{"compound": "Hf2Sn", "space_group": "I4/mmm", "system": "+3% biaxial strain in the (001) plane, other dimensions held", "method": "HSE06", "Fermi velocity averaged over the Fermi surface [10⁵ m/s]": 4.448, "energy difference ΔE with respect to the unstrained lattice [meV/atom]": 32.38, "average in-plane stress (tensile positive) [GPa]": 7.413}
{"compound": "δ-titanium(II) hydride", "system": "+2% uniaxial strain along [110]", "method": "r2SCAN", "remark": "doubtful", "Fermi velocity averaged over the Fermi surface [10⁵ m/s]": 2.511}
{"compound": "tetragonal lanthanum monobismuthide", "space_group": "P4/mmm, no. 123", "system": "on the lattice of LaSb", "method": "N12", "remark": "doubtful", "Fermi velocity averaged over the Fermi surface [10⁵ m/s]": 3.576}
{"compound": "hexagonal titanium", "space_group": "P6/mmm, no. 191", "system": "-0.5% uniaxial strain along [0001]", "method": "HSE12s", "Fermi velocity averaged over the Fermi surface [10⁵ m/s]": 2.050, "energy difference ΔE with respect to the unstrained lattice [meV/atom]": 0.394, "tension-positive uniaxial stress [GPa]": -1.604}
{"compound": "tetragonal RuNb", "space_group": "P4/nmm, no. 129", "method": "HSE06", "remark": "doubtful", "Fermi velocity averaged over the Fermi surface [10⁵ m/s]": 5.387}
{"compound": "Nb2MoRu", "space_group": "P4/mmm", "method": "PBEsol", "remark": "doubtful", "Fermi velocity averaged over the Fermi surface [10⁵ m/s]": 3.731}
{"compound": "cubic CdPd3", "space_group": "Pm-3m, no. 221", "method": "LAK", "remark": "doubtful", "Fermi velocity averaged over the Fermi surface [10⁵ m/s]": 3.216}
{"compound": "tetragonal PtNi2Ti", "space_group": "P4/mmm, no. 123", "system": "+1.5% biaxial strain in the (001) plane", "method": "rSCAN", "Fermi velocity averaged over the Fermi surface [10⁵ m/s]": 2.038}
{"compound": "L12 Pt3Ag", "space_group": "Pm-3m", "system": "+0.5% uniaxial strain along [110]", "method": "WC", "Fermi velocity averaged over the Fermi surface [10⁵ m/s]": 4.186}
{"compound": "trigonal dicopper selenide", "space_group": "P-3m1, no. 164", "method": "PBEsol", "remark": "doubtful", "Fermi velocity averaged over the Fermi surface [10⁵ m/s]": 5.084}
{"compound": "tetragonal SiGa", "space_group": "I-4m2, no. 119", "method": "revTPSS", "remark": "doubtful", "Fermi velocity averaged over the Fermi surface [10⁵ m/s]": 11.86}
{"compound": "L12 SnNi3", "space_group": "Pm-3m, no. 221", "method": "PBEsol", "Fermi velocity averaged over the Fermi surface [10⁵ m/s]": 1.506}
{"compound": "CoAg3", "space_group": "Pm-3m", "method": "r2SCAN+rVV10", "remark": "doubtful", "Fermi velocity averaged over the Fermi surface [10⁵ m/s]": 7.996, "spin polarisation near the Fermi level [%]": -17.42}
{"compound": "MgZnIn2", "space_group": "R-3m", "system": "on the lattice of AgZnIn2", "method": "v2-sregTM", "remark": "doubtful", "Fermi velocity averaged over the Fermi surface [10⁵ m/s]": 11.73}
{"compound": "tetragonal HfTe", "space_group": "P4/nmm, no. 129", "system": "+3.6% biaxial strain in the (001) plane, other dimensions held", "method": "optPBE-vdW", "remark": "doubtful", "Fermi velocity averaged over the Fermi surface [10⁵ m/s]": 2.552}
{"compound": "tetragonal ZnLa2Si", "space_group": "P4/mmm, no. 123", "method": "rVV10+U", "Fermi velocity averaged over the Fermi surface [10⁵ m/s]": 3.288}